trigonal Y2Ca6O9 [P-3m1, No. 164] by r2SCAN -> magnetization M 0.00 μ_B/atom
rhombohedral NdRbS2 [R-3m, No. 166] by r2SCAN (remark: 4f moments left out) -> magnetization M 0.00 μ_B/atom
rhombohedral Sc36NaAs32Te8 [R-3m, No. 166] by r2SCAN+rVV10 -> magnetization M 0.00 μ_B/atom
tetragonal Au2SrO4 [P42/mmc, No. 131] by r2SCAN+rVV10 -> magnetization M 0.00 μ_B/atom
rhombohedral Nb2ScC2 [R-3m, No. 166] by r2SCAN -> magnetization M 0.00 μ_B/atom
orthorhombic AlPt4Ge3 [Pmn21, No. 31] by OFR2 -> magnetization M 0.00 μ_B/atom
triclinic NaSiTe2 [P-1, No. 2] by r2SCAN+rVV10 -> magnetization M 0.00 μ_B/atom
monoclinic Nb4Na11O16 [C2/m, No. 12] by r2SCAN (remark: the magnetic order is undecided) -> magnetization M 0.03 μ_B/atom
Rb2ZrTi2O7 [P21/m] by r2SCAN -> magnetization M 0.00 μ_B/atom
TiCoGa5 [I4/mmm] by r2SCAN -> magnetization M 0.00 μ_B/atom
Na3Li3Sb2 [P3m1] by r2SCAN+rVV10 -> magnetization M 0.00 μ_B/atom
Li2Si2O3Se2 [P2] by r2SCAN -> magnetization M 0.00 μ_B/atom
HfNi4Cd [F-43m] by r2SCAN -> magnetization M 0.00 μ_B/atom
monoclinic Ni8OSe15 [Cm, No. 8] by r2SCAN (remark: the magnetic order is undecided) -> magnetization M 0.00 μ_B/atom
LaCuSe2 [P21/c] by r2SCAN -> magnetization M 0.00 μ_B/atom
ScRhO3 [P21/c] by r2SCAN -> magnetization M 0.00 μ_B/atom
trigonal Fe3MnBTe2Cl2 [P3m1, No. 156] by r2SCAN (remark: the magnetic order is undecided) -> magnetization M 0.17 μ_B/atom
tetragonal Ga2Pd5Th [I4/mmm, No. 139] by r2SCAN -> magnetization M 0.00 μ_B/atom
orthorhombic Ru2Na2O7 [Ima2, No. 46] by r2SCAN -> magnetization M 0.00 μ_B/atom
triclinic titanium(IV) fluoride [P1, No. 1] by r2SCAN+U+rVV10 -> magnetization M 0.00 μ_B/atom
hexagonal Pd3Ni3Ti2 [P63/mmc, No. 194] by r2SCAN -> magnetization M 0.00 μ_B/atom
PrCuGeH [P-3m1] by r2SCAN (remark: 4f moments left out) -> magnetization M 0.00 μ_B/atom
trigonal Zr3Sc2C2O4 [P-3m1, No. 164] by r2SCAN -> magnetization M 0.00 μ_B/atom
trigonal RhSc2Te6 [P-31m, No. 162] by r2SCAN+D4 -> magnetization M 0.00 μ_B/atom
orthorhombic Mo2Ta2KSi8N16 [Amm2, No. 38] by r2SCAN -> magnetization M 0.00 μ_B/atom
Li2Ca2Pd2H [P-4m2] by r2SCAN -> magnetization M 0.00 μ_B/atom
Zr19C16As4 [R-3m] by r2SCAN -> magnetization M 0.00 μ_B/atom
trigonal Zr2TlAsTe2 [P-3m1, No. 164] by r2SCAN+rVV10 -> magnetization M 0.00 μ_B/atom
hexagonal polycarbon monofluoride [P63mc, No. 186] by r2SCAN+rVV10 -> magnetization M 0.00 μ_B/atom
monoclinic Bi7Li6Te14 [P2/m, No. 10] by r2SCAN+rVV10 -> magnetization M 0.00 μ_B/atom
cubic BePt2Li [Fm-3m, No. 225] by PBEsol -> magnetization M 0.00 μ_B/atom
tetragonal In3Ir2 [I4/mmm, No. 139] by r2SCAN -> magnetization M 0.00 μ_B/atom